{"formula": "HfRe2Si2Zr", "sg": "Amm2", "case": "-2.25% uniaxial strain along [100], other dimensions held", "xc": "PBEsol", "calculated bandgap [eV]": 0.00}
{"formula": "In2Ga2As3Sb", "sg": "R3m", "case": "+0.75% uniaxial strain along [0001]", "xc": "GFN1-xTB (tight binding)", "energy relative to the unstrained structure [meV per atom]": 0.358, "σ (uniaxial, tension positive) [GPa]": 0.585}
{"formula": "SbTe3Tl3", "sg": "R3m", "xc": "PET-MAD-S 1.6 (machine-learned potential)", "cell volume per atom [Å³ per atom]": 37.3}
{"formula": "Al2InN4Y", "sg": "I-4m2", "xc": "PET-MAD-S 1.6 (machine-learned potential)", "formation energy [eV atom⁻¹]": -0.99}
{"formula": "BiHfLiO6Ti", "sg": "F-43m", "case": "at 9 GPa", "xc": "r²SCAN", "cell volume per atom [Å³ per atom]": 11.9}
{"formula": "HfSSe3V", "sg": "P3m1", "case": "spins ferromagnetic", "xc": "PBE+D3(BJ)", "lattice parameter a [Å]": 3.524, "lattice constant c [Å]": 11.72, "ρ_calc [g/cm3]": 6.569, "mean nearest-neighbor separation [Å]": 2.536}
{"formula": "ErGa4Ni", "sg": "Cmcm", "xc": "PBE", "cell volume per atom [Å³ per atom]": 17.1}
{"formula": "Fe5Ni3", "sg": "Cmmm", "case": "+2.4% biaxial strain in the (100) plane", "xc": "LDA", "remark": "doubtful", "net magnetic moment μ [μB/atom]": 1.08, "observed": "unstrained Fe0.625Ni0.375 (alloy): saturation moment per atom 1.914 μB (2 K, mean moment, mainly fcc)"}
{"formula": "Cd2O6SnTi", "sg": "R3", "case": "+1.6% biaxial strain in the (0001) plane, other dimensions held", "xc": "LDA", "calculated bandgap [eV]": 1.88}
{"formula": "CdHg5Te6", "sg": "P31m", "case": "+0.75% shear strain between [1-100] and [0001]", "xc": "Stillinger-Weber (force field)", "σ_shear [GPa]": 0.105}
{"formula": "AlAs3Ga2", "sg": "I-4m2", "xc": "PBEsol", "cell volume per atom [Å³ per atom]": 22.7}
{"formula": "GeN4SiSn", "sg": "Pm", "case": "+1.8% shear strain between [010] and [001]", "xc": "HSE06@PBE", "calculated lowest direct band-gap energy E_dir [eV]": 2.889}